Calculations on low-density amorphous InGaZnO₄ (5.24 g/cm³) with one O atom replaced by N (charge -1, as a nitride ion, with N bonded to Ga at 1.85 Å, Ga at 1.93 Å, Zn at 1.99 Å, Zn at 2.12 Å) with r²SCAN (remark: a learned potential made the glass) yield a highest harmonic wavenumber of the defect with the host atoms frozen of 724 cm-1 and a Bader charge on that N atom of -1.58 e.